Computed values

1. diamond-cubic Ge, Sb–vacancy pair (E center), global-minimum configuration found for each charge state: DD-r²SCAN (remark: the spin is unsure) relaxation volume ΔV_rel of the -1 charge state, Fermi energy at the valence band edge -8.0 Å³, relaxation volume in charge state -1 with the Fermi level at the conduction band minimum -15.7 Å³, dE_f/dε_∥ ((001) biaxial strain, tension positive, charge state -1, E_F = E_VBM) 48 meV/%, strain derivative of the defect formation energy for uniaxial stress along [110] (tensile strain positive), charge state -1, E_F at the VBM, minimum over defect orientations 1 meV/%, formation energy change per unit tensile strain under [110] uniaxial stress, highest value over orientations, q = -1, E_F at the valence band maximum 46 meV/%
2. diamond cubic Si [Fd-3m], Se on Si's site next to a vacancy of Si, in its lowest form at each charge: HSE relaxation volume ΔV_rel of the -1 charge state, Fermi energy at the valence band edge -15.1 Å³, relaxation volume in charge state -1 with the Fermi level at the conduction band minimum -12.2 Å³, lower bound over defect orientations of the formation energy change per unit tensile biaxial strain in the (001) plane, charge -1, Fermi level at VBM 87 meV/%, (dE_f/dε_∥)_max over orientations, (001) biaxial strain, tension positive, q = -1, E_F = E_VBM 174 meV/%, strain derivative of the defect formation energy for uniaxial stress along [110] (tensile strain positive), charge state -1, E_F at the VBM, minimum over defect orientations 16 meV/%, formation energy change per unit tensile strain under [110] uniaxial stress, highest value over orientations, q = -1, E_F at the valence band maximum 147 meV/%
3. ZrSi2 [Cmcm], Ar interstitial migration, stable site: Ar on an Si site with the Si kicked out, topmost saddle for [100] hopping, Ar surrounded by 3 Zr and 8 Si, host Si pushed off-site: r²SCAN (remark: rough, from a coarse k-mesh) trace of the relaxation volume tensor 29.0 Å³
4. 4H-SiC, Si on the C site complexed with a Mg-for-Si substitution, global-minimum configuration found for each charge state: DD-r²SCAN (remark: not checked against measurements) relaxation volume of the defect with charge 0 17.9 Å³, biaxial strain coefficient of the formation energy, (001) plane, tensile strain positive, charge state q = 0 -736 meV/%, ∂E_form/∂ε for [100] uniaxial loading with free lateral relaxation, tensile strain positive, charge 0 -294 meV/%
5. cubic Sc2O3 [Ia-3], interstitial Ar, in the lowest form on its migration path: r²SCAN (remark: not checked against measurements) relaxation volume of the defect with charge 0 20.0 Å³
6. zircon-type HfSiO4, Y-for-Hf substitution complexed with a P-for-Si substitution, global-minimum configuration found for each charge state: HSEsol (remark: not checked against measurements) relaxation volume of the defect with charge 0 6.3 Å³, biaxial strain coefficient of the formation energy, (001) plane, tensile strain positive, charge state q = 0 -182 meV/%, ∂E_form/∂ε for [100] uniaxial loading with free lateral relaxation, tensile strain positive, charge 0 -86 meV/%
7. baddeleyite-type HfO2, Sc-for-Hf substitution complexed with a Nb-for-Hf substitution, global-minimum configuration found for each charge state: HSE (remark: not checked against measurements) relaxation volume ΔV_rel of the +1 charge state, Fermi energy at the valence band edge -2.8 Å³, relaxation volume in charge state +1 with the Fermi level at the conduction band minimum -2.7 Å³
8. zinc-blende InP [F-43m], Cr-for-In substitution, global-minimum configuration found for each charge state: r²SCAN relaxation volume ΔV_rel of the +1 charge state, Fermi energy at the valence band edge -13.2 Å³, relaxation volume in charge state +1 with the Fermi level at the conduction band minimum 0.5 Å³, dE_f/dε_∥ ((001) biaxial strain, tension positive, charge state +1, E_F = E_VBM) 51 meV/%, formation energy strain slope, uniaxial tension ∥ [110], q = +1, E_F − E_VBM = 0 25 meV/%
9. monoclinic ZrO2, Sc-for-Zr substitution complexed with a N-for-O substitution, global-minimum configuration found for each charge state: r²SCAN (remark: the spin is unsure; not checked against measurements) relaxation volume ΔV_rel of the +2 charge state, Fermi energy at the valence band edge 0.7 Å³, relaxation volume in charge state +2 with the Fermi level at the conduction band minimum 0.9 Å³, dE_f/dε_∥ ((001) biaxial strain, tension positive, charge state +2, E_F = E_VBM) 2 meV/%, formation energy strain slope, uniaxial tension ∥ [100], q = +2, E_F − E_VBM = 0 -16 meV/%
10. 3C-GaP, Ga vacancy defect complexed with a Mg-for-Ga substitution, global-minimum configuration found for each charge state: r²SCAN (remark: the pair may not be bound; not checked against measurements) relaxation volume ΔV_rel of the -4 charge state, Fermi energy at the valence band edge -3.4 Å³, relaxation volume in charge state -4 with the Fermi level at the conduction band minimum 8.9 Å³, lower bound over defect orientations of the formation energy change per unit tensile biaxial strain in the (001) plane, charge -4, Fermi level at VBM 14 meV/%, (dE_f/dε_∥)_max over orientations, (001) biaxial strain, tension positive, q = -4, E_F = E_VBM 36 meV/%, strain derivative of the defect formation energy for uniaxial stress along [110] (tensile strain positive), charge state -4, E_F at the VBM, minimum over defect orientations 6 meV/%, formation energy change per unit tensile strain under [110] uniaxial stress, highest value over orientations, q = -4, E_F at the valence band maximum 23 meV/%
11. bixbyite In2O3 [Ia-3], C on O's site next to Ge on In's site, in its lowest form at each charge: DD-r²SCAN (remark: not checked against measurements) relaxation volume ΔV_rel of the +3 charge state, Fermi energy at the valence band edge 9.4 Å³, relaxation volume in charge state +3 with the Fermi level at the conduction band minimum 26.5 Å³, lower bound over defect orientations of the formation energy change per unit tensile biaxial strain in the (001) plane, charge +3, Fermi level at VBM -131 meV/%, (dE_f/dε_∥)_max over orientations, (001) biaxial strain, tension positive, q = +3, E_F = E_VBM -65 meV/%, strain derivative of the defect formation energy for uniaxial stress along [110] (tensile strain positive), charge state +3, E_F at the VBM, minimum over defect orientations -138 meV/%, formation energy change per unit tensile strain under [110] uniaxial stress, highest value over orientations, q = +3, E_F at the valence band maximum 94 meV/%
12. ordered Hf0.5Zr0.5O2 [Pc], Y-for-Zr substitution complexed with a Sc-for-Hf substitution, ordered phase of the alloy, minimum-energy defect configuration at each q: HSE (remark: not checked against measurements) relaxation volume of the defect with charge 0 10.8 Å³, biaxial strain coefficient of the formation energy, (001) plane, tensile strain positive, charge state q = 0 -140 meV/%, ∂E_form/∂ε for [100] uniaxial loading with free lateral relaxation, tensile strain positive, charge 0 -1 meV/%
13. wurtzite AlN, Li-for-Al substitution complexed with a Be-for-Al substitution, global-minimum configuration found for each charge state: HSE (remark: the pair may not be bound; not checked against measurements) relaxation volume ΔV_rel of the -2 charge state, Fermi energy at the valence band edge 0.3 Å³, relaxation volume in charge state -2 with the Fermi level at the conduction band minimum -13.7 Å³, dE_f/dε_∥ ((001) biaxial strain, tension positive, charge state -2, E_F = E_VBM) -224 meV/%, strain derivative of the defect formation energy for uniaxial stress along [100] (tensile strain positive), charge state -2, E_F at the VBM, minimum over defect orientations -86 meV/%, formation energy change per unit tensile strain under [100] uniaxial stress, highest value over orientations, q = -2, E_F at the valence band maximum -73 meV/%
14. cuprite Cu2O, O vacancy defect complexed with a Mg-for-Cu substitution, global-minimum configuration found for each charge state: r²SCAN (remark: not checked against measurements) relaxation volume ΔV_rel of the -1 charge state, Fermi energy at the valence band edge -29.4 Å³, relaxation volume in charge state -1 with the Fermi level at the conduction band minimum -32.3 Å³, lower bound over defect orientations of the formation energy change per unit tensile biaxial strain in the (001) plane, charge -1, Fermi level at VBM -21 meV/%, (dE_f/dε_∥)_max over orientations, (001) biaxial strain, tension positive, q = -1, E_F = E_VBM 111 meV/%, strain derivative of the defect formation energy for uniaxial stress along [110] (tensile strain positive), charge state -1, E_F at the VBM, minimum over defect orientations -39 meV/%, formation energy change per unit tensile strain under [110] uniaxial stress, highest value over orientations, q = -1, E_F at the valence band maximum 71 meV/%
15. cubic GaAs, Si-for-Ga substitution complexed with a Si-for-As substitution, global-minimum configuration found for each charge state: HSE relaxation volume of the defect with charge 0 -5.3 Å³, biaxial strain coefficient of the formation energy, (001) plane, tensile strain positive, charge state q = 0 27 meV/%, lowest slope of formation energy vs. tensile strain among defect orientations, uniaxial stress along [110], charge 0 13 meV/%, maximum ∂E_form/∂ε over orientations, uniaxial tension along [110] with lateral relaxation, charge state 0 14 meV/%
16. Ta4N3 [I4/mmm], H interstitial migration, highest saddle point for diffusion in the (001) plane, H coordinated by 2 Ta and 1 N: r²SCAN (remark: rough, from a coarse k-mesh) trace of the relaxation volume tensor 4.8 Å³
17. α-quartz SiO2, S-for-O substitution complexed with a Mg-for-Si substitution, global-minimum configuration found for each charge state: HSE (remark: not checked against measurements) relaxation volume ΔV_rel of the -1 charge state, Fermi energy at the valence band edge 27.0 Å³, relaxation volume in charge state -1 with the Fermi level at the conduction band minimum 10.2 Å³
18. BN [F-43m], interstitial Ar, in the lowest form on its migration path: GGA-PBEsol (remark: a rival form or path lies close; not checked against measurements) relaxation volume of the defect with charge 0 18.8 Å³
19. wurtzite GaN [P63mc], Ge on Ga's site next to Li on Ga's site, in its lowest form at each charge: HSE (remark: not checked against measurements) relaxation volume of the defect with charge 0 1.0 Å³, biaxial strain coefficient of the formation energy, (001) plane, tensile strain positive, charge state q = 0 -47 meV/%, lowest slope of formation energy vs. tensile strain among defect orientations, uniaxial stress along [100], charge 0 -18 meV/%, maximum ∂E_form/∂ε over orientations, uniaxial tension along [100] with lateral relaxation, charge state 0 -15 meV/%
20. rutile SnO2 [P42/mnm], In-for-Sn substitution complexed with a Ga-for-Sn substitution, global-minimum configuration found for each charge state: HSE (remark: not checked against measurements) relaxation volume ΔV_rel of the -1 charge state, Fermi energy at the valence band edge 1.3 Å³, relaxation volume in charge state -1 with the Fermi level at the conduction band minimum -7.5 Å³
21. zinc-blende CdTe, tellurium–cadmium divacancy, global-minimum configuration found for each charge state: DD-r²SCAN (remark: not checked against measurements) relaxation volume of the defect with charge 0 -3.3 Å³, biaxial strain coefficient of the formation energy, (001) plane, tensile strain positive, charge state q = 0 6 meV/%, lowest slope of formation energy vs. tensile strain among defect orientations, uniaxial stress along [110], charge 0 -2 meV/%, maximum ∂E_form/∂ε over orientations, uniaxial tension along [110] with lateral relaxation, charge state 0 7 meV/%
22. θ-Al2O3 [C2/m], O vacancy defect complexed with a S-for-O substitution, lowest-energy structure on the migration pathway: HSE (remark: a rival form or path lies close; not checked against measurements) relaxation volume ΔV_rel of the +2 charge state, Fermi energy at the valence band edge 15.9 Å³, relaxation volume in charge state +2 with the Fermi level at the conduction band minimum 30.4 Å³
23. PtAl2 [Fm-3m], C migration by the interstitial mechanism, at rest C takes a site of Pt and pushes that atom out, at the highest saddle for diffusion in three dimensions, C next to 2 Al and 2 Pt: r²SCAN (remark: rough, from a coarse k-mesh) trace of the relaxation volume tensor 8.6 Å³
24. Si2N2O [Cmc21], O vacancy defect complexed with an Al-for-Si substitution, global-minimum configuration found for each charge state: DD-r²SCAN (remark: not checked against measurements) relaxation volume ΔV_rel of the -1 charge state, Fermi energy at the valence band edge 1.7 Å³, relaxation volume in charge state -1 with the Fermi level at the conduction band minimum -8.4 Å³, dE_f/dε_∥ ((001) biaxial strain, tension positive, charge state -1, E_F = E_VBM) 39 meV/%, formation energy strain slope, uniaxial tension ∥ [100], q = -1, E_F − E_VBM = 0 61 meV/%
25. β-Si3N4 [P63/m], Mg-for-Si substitution complexed with an Al-for-Si substitution, global-minimum configuration found for each charge state: HSE (remark: the pair may not be bound; not checked against measurements) relaxation volume ΔV_rel of the -2 charge state, Fermi energy at the valence band edge 14.7 Å³, relaxation volume in charge state -2 with the Fermi level at the conduction band minimum 10.3 Å³
26. NbSi2 [P6222], P on Si's site near Si on Nb's site: r²SCAN (remark: another form has nearly the same energy) point-defect relaxation volume from a 243-site supercell calculation 0.6 Å³, shortest defect–Nb distance 2.54 Å, Q_Bader(P), defect atom -0.92 e
27. β-Ga2O3 [C2/m], S-for-O substitution complexed with a Be-for-Ga substitution, global-minimum configuration found for each charge state: r²SCAN (remark: not checked against measurements) relaxation volume ΔV_rel of the +3 charge state, Fermi energy at the valence band edge 9.3 Å³, relaxation volume in charge state +3 with the Fermi level at the conduction band minimum 30.9 Å³, dE_f/dε_∥ ((001) biaxial strain, tension positive, charge state +3, E_F = E_VBM) 58 meV/%, formation energy strain slope, uniaxial tension ∥ [100], q = +3, E_F − E_VBM = 0 108 meV/%
28. GaSb-I, Te-for-Sb substitution complexed with a Si-for-Sb substitution, global-minimum configuration found for each charge state: r²SCAN (remark: not checked against measurements) relaxation volume of the defect with charge 0 -11.7 Å³, biaxial strain coefficient of the formation energy, (001) plane, tensile strain positive, charge state q = 0 45 meV/%, lowest slope of formation energy vs. tensile strain among defect orientations, uniaxial stress along [110], charge 0 21 meV/%, maximum ∂E_form/∂ε over orientations, uniaxial tension along [110] with lateral relaxation, charge state 0 23 meV/%
29. cubic BAs [F-43m], Be on B's site next to a vacancy of B, in its lowest form at each charge: DD-r²SCAN (remark: the spin is unsure; not checked against measurements) relaxation volume ΔV_rel of the -1 charge state, Fermi energy at the valence band edge 2.6 Å³, relaxation volume in charge state -1 with the Fermi level at the conduction band minimum 3.7 Å³, lower bound over defect orientations of the formation energy change per unit tensile biaxial strain in the (001) plane, charge -1, Fermi level at VBM -125 meV/%, (dE_f/dε_∥)_max over orientations, (001) biaxial strain, tension positive, q = -1, E_F = E_VBM 140 meV/%, strain derivative of the defect formation energy for uniaxial stress along [110] (tensile strain positive), charge state -1, E_F at the VBM, minimum over defect orientations -66 meV/%, formation energy change per unit tensile strain under [110] uniaxial stress, highest value over orientations, q = -1, E_F at the valence band maximum 147 meV/%
30. rhombohedral LaAlO3, Zn-for-Al substitution, global-minimum configuration found for each charge state: HSE (remark: rough, as the host's stress is far from linear; not checked against measurements) relaxation volume of the defect with charge 0 9.1 Å³
31. Ni2Al3 [P-3m1], Ar migration by the interstitial mechanism, at the highest saddle for diffusion in three dimensions, Ar next to 4 Al and 3 Ni, host Ni/Al displaced off the lattice sites: r²SCAN (remark: rough, from a coarse k-mesh) trace of the relaxation volume tensor 22.1 Å³
32. C [Fd-3m], NV center, lowest-energy structure on the migration pathway: GGA-PBEsol (remark: a rival form or path lies close; the same calculation in r2SCAN missed its lab check) relaxation volume ΔV_rel of the -1 charge state, Fermi energy at the valence band edge -0.1 Å³, relaxation volume in charge state -1 with the Fermi level at the conduction band minimum -0.9 Å³